Calculated properties

Σ11 (113)/[1-10] symmetrical tilt grain boundary in fcc aluminum
functional: PBEsol + Landauer transport
remark: the same calculation in r2SCAN missed its lab check
ASR (area-specific resistance): 0.291 fΩ m²
mean electron reflection probability: 30.6 %
area-normalised Landauer conductance, G/A: 1.052 ×10¹⁵ S/m²

amorphous In-Ga-Zn-O (In:Ga:Zn = 2:1:1), Ga atom (bonded to 4 O; 2.37 Å from the defect) at interstitial H (charge -1; as a hydroxyl; nearest metals Ga at 2.4 Å, Zn at 2.5 Å, In at 2.6 Å, Zn at 2.7 Å and Ga at 3.1 Å)
functional: HSE06 on r2SCAN geometries
remark: such values missed their lab check; a learned potential made the glass; metals trap two of the electrons, and in HSE06 such forms are almost never as stable as charge +1; includes a lasting rearrangement of the glass
quadrupole interaction constant C_Q of the ⁷¹Ga nucleus: -15.9 MHz

gaseous MoCl4⁺, doublet, cation of: molybdenum tetrachloride
functional: ωB97X-D3(BJ)
ZPVE: 0.157 eV
lowest harmonic vibrational frequency: 34 cm^-1
maximum harmonic vibrational wavenumber: 528 cm^-1

oxygen vacancy (V_O) close to the interface between amorphous HfO2 and amorphous In2O3, 5.4 Å into the amorphous HfO2 from interface 1, total charge 0, reaction: the O vacancy + H2 → 2 H on its cations
functional: r2SCAN
remark: one path at one site in one model; may include a change elsewhere in the stack; not checked against measurements
EFS relative to neutral site + H2(g): -1.25 eV